rev-vdW-DF2 run on bare tetragonal SrTiO3(001), TiO2-ended, ordered monolayer of the sulfonic acid C8H18O3S (R-SO3H → RSO3* + H*, R = octyl, H* on a surface anion) (remark: not checked against measurements; a small difference, which magnifies errors) finished: reaction energy per added molecule (on going from 2.20 to 3.30 per nm², negative if favourable) = -3.4 eV, reaction energy per added molecule (on going from 3.30 to 4.95 per nm², negative if favourable) = -1.3 eV
r2SCAN+rVV10 run on α-AlF₃(11-20), top Al atom (originally bonded to 5 F) carrying 3 C2H5 (the surface has 3 F fewer), 1.39 nm² cell (remark: a state may be metastable) finished: Bader charge of the Al atom = 2.40 e, total Bader charge of the ligands = -2.20 e, outward displacement of the Al atom = 0.96 Å, length of the Al atom's shortest bond to the surface = 1.82 Å, number of the Al atom's remaining bonds to the surface = 1
r2SCAN on r2SCAN+rVV10 geometries run on pristine (001) facet of m-HfO₂, C atom (bonded to O and Mo; one of 5 alike) of intact adsorbed Mo(CO)6, coverage 0.95 per nm² (remark: the surface is metastable, as it has a lower form; a bond of the surface opens) finished: Bader charge of C (ground state) = 0.92 e, Bader charge of C (with the core hole, counting its charge) = 0.40 e, adsorbate's gain of Bader electrons with the core hole (which overstates the charge transfer) = 0.16, range of the initial-state C 1s shifts over the like atoms (highest less lowest) = 0.47 eV
DD-PBE0 on HSE06 geometries run on 4H-SiC (P6₃mc, no. 186), vanadium-on-Si substitution, 4H polytype, charge 0, spin 1/2, on the quasi-cubic site of Si, about Cs symmetry, nucleus: C with 3 Si at 1.87 to 1.88 Å and 1 V at 1.99 Å, 1.99 Å from the atom with the most spin finished: isotropic ¹³C hyperfine coupling a = -17.7 MHz, axial ¹³C hyperfine coupling b (A∥ = a + 2b) = -1.00 MHz, net spin on the atom (in its Voronoi cell) = -0.007 electrons
HISS run on a regular Si-Si bond near the interface of SiO2 on relaxed Si0.25Ge0.75(001), 0.7 Å into the Si0.25Ge0.75 from interface 2, total charge 0, reaction: Si-Si + NH3 → Si-NH2 + H-Si (remark: one path at one site in one model; an end point may not be fully relaxed; more than one step, with one saddle converged; not checked against measurements) finished: reverse barrier = 2.38 eV
r2SCAN run on TaN (P-6m2, no. 187), migration of the Cl interstitial, at rest Cl takes a site of N and pushes that atom out, at the highest saddle for diffusion in three dimensions, Cl next to 1 N, host N displaced off the lattice sites finished: shortest Cl-N distance = 1.61 Å, distance of Cl from the nearest ideal N site (a vacated one) = 0.83 Å, length of Cl's hop = 0.98 Å
r2SCAN-D4//rev-vdW-DF2 run on solid Gd(C13H28N3)3 (C13H28N3 has SMILES CC(C)N=C([N-]C(C)C)N(C(C)C)C(C)C), molecular crystal, space group P21/c, 4 formula units per primitive cell, hypothetical packing copied from the Ce analogue (remark: the same calculation in rev-vdW-DF2 missed its lab check on differences between like compounds) finished: static sublimation energy (no vibrations) = 147.0 kJ/mol, sublimation enthalpy at 298 K (estimated as the static energy minus 2RT) = 142.0 kJ/mol, D4 dispersion part of the static sublimation energy = 122.4 kJ/mol
B2GP-PLYP-D3(BJ)//ωB97X-D3(BJ) run on gas-phase dissociation Te(OH)(OtBu) → Te(OtBu) + OH (remark: not checked against measurements) finished: bond dissociation energy at 0 K = 2.82 eV
r2SCAN run on amorphous oxide with a metal composition of In:Ga:Zn = 3:2:1, O atom (bonded to 3 In; 2.97 Å from the defect) at an O vacancy (charge 0; the missing O was bonded to 1 In, 1 Ga and 1 Zn; nearest metals Zn at 1.5 Å, Ga at 1.7 Å, In at 2.5 Å, In at 3.1 Å and Ga at 3.4 Å) (remark: such values missed their lab check; a learned potential made the glass) finished: quadrupole coupling C_Q of ¹⁷O = 5.61 MHz, field-gradient asymmetry η = 0.63
rev-vdW-DF2 run on pristine anatase TiO₂(101) surface, band of the antisymmetric Mo-O stretch of O bonded to Mo and Ti (one mode per cell) at the reacting site after the step MoO2Cl* → MoO2* + Cl* (earlier: MoO2Cl2 dissociates at its bond to Cl), 1.2 nm² cell (remark: not checked against measurements; the product may have lower forms) finished: infrared intensity (per cell, field normal to the surface) = 1.7 km/mol
r2SCAN on r2SCAN+rVV10 geometries run on pristine aluminum (111) substrate, surface Al atom (bonded to 9 Al, and to Ti of the adsorbate; 0.1 Å above the adsorbate-free surface's top heavy atom; one of 2 alike) beside intact adsorbed Ti(NMe2)4, coverage 0.91 per nm² (remark: partly dissociated, with a bond stretched by over 18%) finished: Bader charge of Al (ground state) = -0.19 e, Bader charge of Al (with the core hole, counting its charge) = -1.56 e
harmonic transition-state theory on rev-vdW-DF2 run on the reaction SiBr3Cl* → SiBr3* + Cl* on Sc/Si-terminated ScSi(010) (axes c < a < b) (remark: this method missed its lab check on barriers; the path may rise further; it probably has a faster way to split; only an estimate, as no saddle converged; further bonds break past the saddle) finished: log10 of the forward rate constant in s⁻¹ (200 °C) = 12.2, log10 of the forward rate constant in s⁻¹ (300 °C) = 12.2, log10 of the forward rate constant in s⁻¹ (400 °C) = 12.2, log10 of the backward rate constant in s⁻¹ (300 °C, per site at unit coverages) = 0.9, log10 of the reaction probability per collision from the gas (300 °C) = 0.0
harmonic transition-state theory on optB88-vdW//rev-vdW-DF2 run on the reaction SiH2I2* → SiH2I* + I* on Ru/Si-terminated CsCl-type RuSi(110) precovered with 6.2 CO per nm², 0.97 nm² cell (remark: the same calculation in rev-vdW-DF2 missed its lab check on clean surfaces' barriers; it may split as it lands; the saddle has no imaginary mode on a rigid slab) finished: log10 of the forward rate constant in s⁻¹ (200 °C) = -0.5, log10 of the forward rate constant in s⁻¹ (300 °C) = 1.7, log10 of the forward rate constant in s⁻¹ (400 °C) = 3.3
r2SCAN run on amorphous Ga-Zn oxide (Ga:Zn = 5:1), Ga atom (bonded to 4 O at 1.79 to 1.91 Å), defect-free, quenched sample 6 (remark: such values missed their lab check; a learned potential made the glass) finished: quadrupole coupling C_Q of ⁷¹Ga = 14.5 MHz, field-gradient asymmetry η = 0.53
r2SCAN run on layered hexagonal phase of AlN containing lithium at 2.08% and hafnium at 4.17% of the cation sites, constrained to stay flat, stress-free, one quasi-random Al45Hf2LiN48 cell (remark: the same calculation in HSE06 missed its lab check) finished: theoretical band gap (counting any defect levels) = 3.67 eV
optB88-vdW//rev-vdW-DF2 run on cyclo[C(CHCHO)CHCHCHCH]* on Rh(100) (remark: the same calculation in rev-vdW-DF2 missed its lab check on binding energies) finished: harmonic free energy of adsorption at 10 Pa (200 °C) = -3.18 eV, harmonic free energy of adsorption at 10 Pa (300 °C) = -2.86 eV, harmonic free energy of adsorption at 10 Pa (400 °C) = -2.54 eV
ωB97M-V/SMD//B3LYP-D4 run on cleavage of the Si-N bond in Si(NHSiH₃)₂F-NHSiH₃ (Si3N4 cluster model) by aqueous HF in the presence of H₃PO₄, 3 further explicit waters, etchant at 1 mol/L, its parts already together, associative path (remark: this method missed its lab check; in ωB97M-V/SMD it lies below a neighboring minimum, so is no barrier from that side) finished: Gibbs energy of the fourth transition state relative to the separated reactants (2 H transfers, 25 °C) = -14.9 kJ/mol
LAK on r2SCAN geometries run on amorphous In-Ga-Zn oxide (In:Ga:Zn = 5:1:3), Zn atom (bonded to 4 O; 3.76 Å from the defect) at an O vacancy holding one H (charge -1; as H on metal; the missing O was bonded to 3 In and 1 Zn; nearest metals In at 2.0 Å, In at 2.0 Å, Zn at 2.3 Å, In at 2.5 Å and In at 3.7 Å) (remark: such values missed their lab check; a learned potential made the glass; it may ionize in a larger cell; metals trap two of the electrons, and in HSE06 such forms are almost never as stable as charge +1) finished: quadrupole coupling C_Q of ⁶⁷Zn = 19.1 MHz
HSE06 on r2SCAN geometries run on amorphous oxide with a metal composition of In:Ga:Zn = 1:3:6, Ga atom (bonded to 4 O; 2.85 Å from the defect) at an O vacancy holding one H (charge +1; as H on metal; the missing O was bonded to 1 Ga and 2 Zn; nearest metals Zn at 1.8 Å, Ga at 1.8 Å, Ga at 2.8 Å, Zn at 2.9 Å and Zn at 3.4 Å) (remark: such values missed their lab check; a learned potential made the glass) finished: quadrupole coupling C_Q of ⁷¹Ga = 13.1 MHz
LDA on r2SCAN+rVV10 geometries run on isolated slab of 6 cation layers cleaved from bulk rutile TiO₂ (P42/mnm) along the (110) plane, 2×1 cell, bare, doped with 1 Ge for Ti per 38 Å² cell, dopants in the second cation layer (remark: the same calculation in r2SCAN+rVV10 missed its lab check) finished: segregation energy from the film's middle (negative if favorable) = -0.018 eV per Ge
r2SCAN + T-matrix and Boltzmann transport run on β-Si₃N₄ (P6₃/m, no. 176), Hf-on-Si substitution, charge -2, no free-carrier scattering, 1e20 defects/cm³, averaged over directions (remark: this method missed its lab check on dopants that give free carriers; the defect's scattering is probably a little low; this method makes the pure crystal's conductivity far too high; a defect's relative effect may be much too large) finished: reduction of the lattice thermal conductivity at 300 K = 77 %
HSE06 on r2SCAN geometries run on amorphous In-Ga-Zn oxide (In:Ga:Zn = 5:1:6), H atom (of a hydroxyl; nearest O at 0.971 and 2.31 Å; its O has In at 2.18 Å (which has 5 O), In at 2.22 Å (6 O), In at 2.55 Å (6 O)) at interstitial H (charge +1; as a hydroxyl; nearest metals In at 2.6 Å, In at 2.7 Å, In at 2.7 Å, Zn at 2.9 Å and Ga at 2.9 Å) (remark: such values missed their lab check, which had only other elements; a learned potential made the glass; includes a lasting rearrangement of the glass) finished: quadrupole coupling C_Q of ²H = 0.289 MHz, field-gradient asymmetry η = 0.03
r2SCAN+rVV10 run on 6-atom rhenium cluster on the (110) surface of molybdenum, lowest form found, unreacted with the surface (remark: this method missed its lab check) finished: binding energy per atom against isolated adatoms (positive if bound) = 0.45 eV, energy to detach one atom as an isolated adatom = 0.83 eV, energy per atom relative to the bulk metal = 1.01 eV, binding energy per atom against free atoms (positive if bound) = 6.95 eV, energy to split into adsorbed clusters of 4 and 2 atoms = 1.18 eV, energy to split into adsorbed clusters of 3 and 3 atoms = 1.46 eV
PBEsol on HSE06 geometries run on wurtzite AlN (P6₃mc, no. 186), defect pair of a N vacancy and a Ge-on-Al substitution, charge -1, spin 1/2, about Cs symmetry (remark: this charge is never the stable one) finished: net spin on all the Al atoms = 0.59 electrons, net spin on all the Ge atoms = 0.10 electrons, net spin on all the N atoms = 0.32 electrons